Computed values

Compound & Case & Theory & Remark & Result \\
\hline
gaseous ZrFCl3 & name: trichlorofluorozirconium & B2GP-PLYP-D3(BJ)//ωB97X-D3(BJ) & not checked against measurements & adiabatic ionisation potential (AIP) 11.36 eV; vertical EA 0.60 eV; EA_ad 1.33 eV; vertical photodetachment energy of the anion 2.13 eV \\
gaseous PMePh & name: methyl(phenyl)phosphorus & ωB97M-V//ωB97X-D3(BJ) & not checked against measurements & adiabatic ionisation potential (AIP) 7.12 eV \\
gaseous [ZnF2]2 & name: zinc difluoride dimer & PBE0-D3(BJ)//ωB97X-D3(BJ) & not checked against measurements & IP_ad (cation rearranges during geometry optimization) 12.48 eV; vertical EA 1.03 eV; adiabatic electron affinity (rearranged anion) 1.92 eV; vertical photodetachment energy of the anion in its rearranged form 3.67 eV \\
gaseous SiBr3 & name: tribromosilyl radical & PBE0-D3(BJ)//ωB97X-D3(BJ) & - & adiabatic ionisation potential (AIP) 7.68 eV \\
gaseous TaH(OiPr)2 & name: hydridodiisopropoxotantalum & ωB97M-V//ωB97X-D3(BJ) & not checked against measurements; a ground state's spin is unsure & adiabatic ionisation potential (AIP) 5.90 eV \\
gaseous AlCl3(PH3) & name: trichloro(phosphine)aluminium & ωB97M-V//ωB97X-D3(BJ) & not checked against measurements; DFT may falsely share the charge between the ion's pieces & adiabatic ionization energy (cation is a weakly bound complex of fragments) 9.92 eV \\
gaseous BiH & name: bismuth monohydride & CCSD(T)//ωB97X-D3(BJ) & - & adiabatic ionisation potential (AIP) 8.04 eV \\
gaseous HNO3 & name: nitric acid & CCSD(T)//ωB97X-D3(BJ) & not checked against measurements & adiabatic ionization energy (cation is a weakly bound complex of fragments) 11.03 eV; adiabatic electron affinity (anion optimises to a greatly stretched structure) 0.77 eV; VDE of the anion (substantial bond elongation) 2.88 eV \\
gaseous Ta(NEtMe)2 & name: bis(ethylmethylamido)tantalum & PBE0-D3(BJ)//ωB97X-D3(BJ) & not checked against measurements; a ground state's spin is unsure & IP_ad (cation rearranges during geometry optimization) 5.33 eV; EA_ad 0.09 eV; vertical photodetachment energy of the anion 0.27 eV \\
gaseous WFCl & name: chlorofluorotungsten & CCSD(T)//ωB97X-D3(BJ) & not checked against measurements; a ground state's spin is unsure & adiabatic ionisation potential (AIP) 8.27 eV; vertical EA 1.24 eV; EA_ad 1.65 eV; vertical photodetachment energy of the anion 1.97 eV \\
gaseous SeO3 & name: selenium trioxide & B2GP-PLYP-D3(BJ)//ωB97X-D3(BJ) & not checked against measurements & adiabatic ionisation potential (AIP) 12.53 eV; vertical EA 1.54 eV; vertical photodetachment energy of the anion 4.02 eV \\
gaseous RhH2Cl & name: chlorodihydridorhodium & CCSD(T)//ωB97X-D3(BJ) & not checked against measurements; a species has a lower, rearranged form; a ground state's spin is unsure & IP_ad (cation rearranges during geometry optimization) 9.33 eV \\
gaseous SiClBr3 & name: tribromochlorosilane & r²SCAN-D4//ωB97X-D3(BJ) & - & adiabatic ionisation potential (AIP) 10.17 eV \\
gaseous Mo(cod) & name: (1,5-cyclooctadiene)molybdenum & r²SCAN-D4//ωB97X-D3(BJ) & not checked against measurements; a ground state's spin is unsure & adiabatic ionisation potential (AIP) 6.26 eV; EA_ad 0.54 eV; vertical photodetachment energy of the anion 0.50 eV \\
gaseous ZrClBr3 & name: tribromochlorozirconium & CCSD(T)//ωB97X-D3(BJ) & not checked against measurements & adiabatic ionisation potential (AIP) 10.50 eV; vertical EA 1.21 eV; EA_ad 1.73 eV; vertical photodetachment energy of the anion 2.15 eV \\
gaseous Al(NEtMe)3 & name: tris(ethylmethylamido)aluminium & B2GP-PLYP-D3(BJ)//ωB97X-D3(BJ) & not checked against measurements & adiabatic ionisation potential (AIP) 7.33 eV \\